Computed values

| Compound | Symmetry | System | Theory | Remark | Result |
|---|---|---|---|---|---|
| hydrolysis of Si(OH)3–OSiH3 (a cluster mimicking SiO2) at the Si–O bond promoted by NH3(aq) | - | 3 added explicit waters, c(etchant) = 1 mol/L, along the associative path | r2SCAN-D4/SMD//B3LYP-D4 | this method missed its lab check | ΔG‡(25 °C, largest rise from reactants or any earlier minimum) 53.2 kJ/mol; log10 of the Eyring rate constant per bond (s⁻¹) at 25 °C and 1 M etchant 3.5 |
| 4H-SiC(0001), with one H on each top Si atom | - | reaction Si-H* + MoO2Cl2 → Si-MoO2Cl* + HCl (ligand exchange on a hydrogen-ended surface), 0.98 nm² surface cell | HSE06-D3(BJ)//r2SCAN+rVV10 | not checked against measurements; on the hexagonally stacked one of this polytype's two terraces | E_ads before reaction (negative = bound) -0.44 eV; reaction energy from separated reactants to separated products, best site found 0.84 eV |
| 2H-tungsten disulphide | - | Ni substituting for W (NiW) | r2SCAN+rVV10 with HSE06 band edges | a lower state may be missing; such peaks were too low in GaN; this method missed its lab check on levels | emission peak energy for radiative electron capture in charge state 0 0.82 eV |
| amorphous In-Ga-Zn-O (In:Ga:Zn = 4:2:3) | - | O atom (bonded to 2 In and 2 Zn; 3.03 Å from the defect) at interstitial H (charge +1; as a hydroxyl; nearest metals Ga at 2.4 Å, In at 2.7 Å, Ga at 2.8 Å, In at 2.8 Å and In at 2.8 Å) | r2SCAN | such values missed their lab check; a learned potential made the glass | ¹⁷O quadrupolar coupling constant C_Q -2.65 MHz; electric field gradient asymmetry parameter 0.84 |
| reaction Cu(dmap)2* → Cu(dmap)* + dmap* on Al-terminated θ-CuAl2(001) precovered with 1.6 dmap per nm² | - | 1.83 nm² cell, dmap: 1-dimethylamino-2-propoxide | harmonic transition-state theory on r2SCAN+rVV10//rev-vdW-DF2 | the same calculation in rev-vdW-DF2 missed its lab check on clean surfaces' barriers; the layer rearranges into a higher form than its reference, and a lower one may exist; the surface itself rearranges; the barrier may be far too high, as the top wasn't joined to the reactant; no saddle, as the path falls straight to the products; may be too fast, as any rise to the separated fragments isn't counted | lg(k_fwd/s⁻¹) at 200 °C 3.2; lg(k_fwd/s⁻¹) at 300 °C 4.7; lg(k_fwd/s⁻¹) at 400 °C 5.8 |
| one added water molecule (whole or as two hydroxyls) in amorphous In-Zn oxide (In:Zn = 5:1) | - | at a site beside a void where it rests at charge 0 as two hydroxyls, with O bonded to In at 2.12 Å, In at 2.12 Å, In at 2.19 Å, and O bonded to Zn at 2.13 Å, Zn at 2.15 Å, In at 2.16 Å | DD-PBE0 | a learned potential made the glass; not checked against measurements, and a related check on crystals missed; one site in one model | energy difference ΔE (two hydroxyls minus intact molecule) -0.51 eV |
| rock-salt AlN with 6.25% of the cations replaced by Be and 2.08% of the N atoms removed for charge neutrality | - | zero pressure, one Al45Be3N47 SQS | HSE06 on r2SCAN+rVV10 geometries | this method missed its lab check | calculated band gap Eg (counting any defect levels) 2.45 eV |
| CH3CH(CH2)NC(CH3)NCH(CH3)CH3* dissociation to CH3CH(CH)NC(CH3)NCH(CH3)CH3* + H* at the (0001) surface of cobalt | - | - | harmonic transition-state theory on r2SCAN+rVV10//rev-vdW-DF2 | the same calculation in rev-vdW-DF2 missed its lab check on barriers; its magnetic state may differ from rev-vdW-DF2's | lg(k_fwd/s⁻¹) at 200 °C 5.8; lg(k_fwd/s⁻¹) at 300 °C 7.2; lg(k_fwd/s⁻¹) at 400 °C 8.1; common logarithm of the rate constant of the back reaction in s⁻¹ per site, at 300 °C and unit coverages 6.5 |
| lanthanum- and aluminum-doped Pca2_1 ZrO2 with the two dopants on 6.25% and 6.25% of the cation sites respectively and 3.12% of the O sites vacant for charge compensation | - | at zero stress, one Zr28La2Al2O62 SQS realization, spatially uniform switching, roles of polar and spacer layers exchanged | r2SCAN | the same calculation in r2SCAN+rVV10 missed its lab check; the polar phase is strongly distorted; includes an atom's hop to another site; real films switch at far lower fields | theoretical intrinsic coercivity from the steepest slope of the polarization-reversal path, forward 11.5 MV/cm; intrinsic Ec from the steepest slope of the path (backward) 10.2 MV/cm |
| pristine TiN(100) | - | - | PBEsol ΔSCF on r2SCAN+rVV10 geometries | its lab check passed, but had no case like this | bulk N 1s binding energy (interior line, referenced to the Fermi level, calibrated to one measured line) 397.43 eV |
| AlN(10-10), with one OH on each top Al and one H on each top N, after replacing 1.1 OH per nm² by Cl | - | 0.93 nm² surface cell | HSE06//r2SCAN+rVV10 | the starting surface has a lower form | valence band maximum of the slab's upper half relative to vacuum -7.87 eV; lowest unoccupied state in the upper half of the slab, referenced to the vacuum level -1.99 eV |
| monoclinic trititanium pentoxide | C2/m, no. 12 | - | RPBE//rev-vdW-DF2 | not checked against measurements | Gibbs free energy of formation at 200 °C from solid Ti and O2 gas at 1 bar (harmonic approximation) -2.463 eV per atom; Gibbs free energy of formation at 300 °C from solid Ti and O2 gas at 1 bar (harmonic approximation) -2.404 eV per atom; Gibbs free energy of formation at 400 °C from solid Ti and O2 gas at 1 bar (harmonic approximation) -2.345 eV per atom |
| H-covered Si(111) | - | neutral Sb atom on Si's site, 1.15 nm² cell | r2SCAN+rVV10 | - | mean bond distance from Sb in the top atomic layer to neighbouring host atoms 2.55 Å; mean distance from Sb in the second atomic layer to its bonded host neighbours 2.56 Å; mean Sb–host bond distance with Sb in the 3rd atomic layer 2.56 Å; mean length of the Sb atom's bonds to the host (in the fourth atomic layer) 2.55 Å; mean length of the Sb atom's bonds to the host (in the eighth atomic layer) 2.55 Å; mean length of the Sb atom's bonds to the host (in the top atomic layer, without that site's H) 2.58 Å |
| beta-silicon nitride | - | Ag substituting for Si (AgSi), net charge -3 e | r2SCAN | such values missed their lab check; the frozen core may make Si's shifts 10 to 20% too large | initial-state shift in Si 2p core-electron binding energy (ΔCEBE) from its perfect-crystal value, for a single atom 3.3 Å from the defect center -2.07 eV |
| reaction Rh(EtCp)(cod)* → Rh(cyclo[CCH2CH2CHCHCH2CH2CH])(EtCp)* + H* on Rh(211) | - | cod: 1,5-cyclooctadiene | RPBE//rev-vdW-DF2 | the reactant is unbound in this method, so this means little | forward barrier Ea,fwd, referenced to the adsorbed reactant 0.61 eV |
| an isolated pair of neutral Li and Y atoms | - | lowest electronic state found, classical scattering by the repulsive part of the potential, by centre-of-mass energy | scalar-relativistic PBE0 | not checked against measurements | momentum-transfer cross section at 100 eV 2.09 Å²; momentum-transfer cross section at 300 eV 1.04 Å²; momentum-transfer cross section at 1000 eV 0.428 Å²; momentum-transfer cross section at 3000 eV 0.156 Å² |